Q: What does HSE06 on r2SCAN+rVV10 geometries give for an antipolar Pbca ZrO2 (100) slab in vacuum (7 cation layers) (hkl relative to a 10.1 Å × 5.3 Å × 5.1 Å cell, unpassivated) (remark: not checked against measurements; the k-mesh can miss a band edge)?
A: The bulk-based electron affinity of the surface with the higher vacuum level is 3.07 eV and the depth of the bulk conduction band minimum below vacuum on the lower-vacuum-level side is 2.97 eV.

Task: estimate the one-shot HSE06 on r2SCAN+rVV10 orbitals and geometries result for an antipolar Pbca Hf0.5Zr0.5O2 (010) slab in vacuum (5 cation layers) (indexed with a = 10.0 Å, b = 5.2 Å, c = 5.1 Å, alternating Hf/Zr layers, no adsorbates) (remark: not checked against measurements; the k-mesh can miss a band edge).
Answer: bulk-based electron affinity of the surface with the higher vacuum level 4.14 eV and depth of the bulk conduction band minimum below vacuum on the lower-vacuum-level side 3.26 eV

Task: estimate the one-shot HSE06 on r2SCAN+rVV10 orbitals and geometries result for a free-standing (100) film of 7 cation layers cut from antipolar orthorhombic (Pbca) HfO2 (indexed on a 10.0 × 5.2 × 5.0 Å cell, bare) (remark: not checked against measurements; the k-mesh can miss a band edge).
Answer: bulk-based electron affinity of the surface with the higher vacuum level 2.53 eV and depth of the bulk conduction band minimum below vacuum on the lower-vacuum-level side 2.31 eV